Calculated properties

Li3GaSiO5 (space group Pna21) by r²SCAN shifted to the HSE06 gap → long-wavelength refractive index 1.63, ion-clamped dielectric constant 2.66, refractive index at 589 nm 1.65, long-wavelength birefringence 0.008, birefringence Δn at 589 nm 0.008, reciprocal dispersive power 62
Ba2BiFeO5 (space group Cmc2_1, #36) by r²SCAN+U shifted to the HSE06 gap → long-wavelength refractive index 2.09, ion-clamped dielectric constant 4.35, refractive index at 589 nm 2.16, long-wavelength birefringence 0.066, birefringence Δn at 589 nm 0.078, reciprocal dispersive power 19
CaAg3Cl6 (space group P-1) by r²SCAN+rVV10 shifted to the HSE06 gap → long-wavelength refractive index 2.99, ion-clamped dielectric constant 8.93, refractive index at 589 nm 1.57, long-wavelength birefringence 1.962, birefringence Δn at 589 nm 0.627, threshold energy for direct absorption of 1 per micrometer 0.80 eV
ErCrO4(OH) (space group P2_1/c, #14) by r²SCAN shifted to the HSE06 gap → long-wavelength refractive index 2.10, ion-clamped dielectric constant 4.42, refractive index at 589 nm 2.19, long-wavelength birefringence 0.038, birefringence Δn at 589 nm 0.042, reciprocal dispersive power 17
BaSrGeS4 (space group P2_1/m, #11) by r²SCAN+rVV10 shifted to the HSE06 gap → long-wavelength refractive index 2.19, ion-clamped dielectric constant 4.79, refractive index at 589 nm 2.27, long-wavelength birefringence 0.049, birefringence Δn at 589 nm 0.050, reciprocal dispersive power 20
EuGe(BO3)2 (space group R-3, #148) by r²SCAN shifted to the HSE06 gap → long-wavelength refractive index 1.82, ion-clamped dielectric constant 3.32, refractive index at 589 nm 1.91, long-wavelength birefringence 0.038, birefringence Δn at 589 nm 0.020, threshold energy for direct absorption of 1 per micrometer 2.54 eV
C2H4N4O3S (space group P2_1/c, #14) by r²SCAN+rVV10 shifted to the HSE06 gap → long-wavelength refractive index 1.78, ion-clamped dielectric constant 3.15, refractive index at 589 nm 1.81, long-wavelength birefringence 0.446, birefringence Δn at 589 nm 0.484, reciprocal dispersive power 30
Ba8Zr3Sb4O24 (space group I4/mmm, #139) by r²SCAN shifted to the HSE06 gap → long-wavelength refractive index 1.97, ion-clamped dielectric constant 3.88, refractive index at 589 nm 2.00, long-wavelength birefringence 0.003, birefringence Δn at 589 nm 0.004, reciprocal dispersive power 43